Calculated properties

Within MACE-MPA-0+D3(BJ) (machine-learned potential), PbSrZr2O6 (space group Pmm2, no. 25) is found to have a lowest optical phonon at the zone centre (negative if imaginary) of 51.30 cm⁻¹.

Within PET-MAD-S 1.6+D3(BJ) (machine-learned potential), Sn2Ge2SSe7 (space group Cm, no. 8) (remark: without LO-TO splitting) is found to have a highest zone-center phonon of 319 cm⁻¹.

SnPbSi6 (space group R3m, no. 160) (in the SnGeSi6 lattice) was studied in DFT (PBE), where its mean distance to the nearest neighbour equals 2.400 Å and its mean distance from the Pb site to its 4 nearest neighbours equals 2.602 Å.

An atomically thin sheet of stannous oxide (uniaxial strain of -3% parallel to the shortest primitive vector) was studied in HSE06@PBE, where its calculated band gap equals 3.88 eV.

Within rVV10, HfGeSn2O8 (space group Pmm2, no. 25) is found to have a hole mass (harmonic mean over directions) of 1.613 m_e.

Within PBE+D3(BJ), In3GaTe2Se2 (space group P3m1, no. 156) is found to have a formation energy of -0.38 eV per atom.

Within DFT (LDA), titanium(IV) sulfide (space group P-3m1, no. 164) is found to have a density of states within about 0.2 eV of the Fermi level of 0.208 states/eV per atom, a mean Fermi velocity of 3.584 10⁵ m/s, a shear modulus (Hill average) of 38.95 GPa, a Young's modulus (Hill average) of 93.25 GPa, an elastic constant C11 of 158.5 GPa and an elastic constant C12 of 31.67 GPa.

manganese hexafluorosilicate (space group P4/mmm, no. 123) (in the MgSiF6 lattice) was studied in rev-vdW-DF2, where its density of states within about 0.2 eV of the Fermi level equals 0.100 states/eV per atom, its spin polarisation near the Fermi level equals 29.64 % and its largest spin moment on one atom equals 4.213 μB.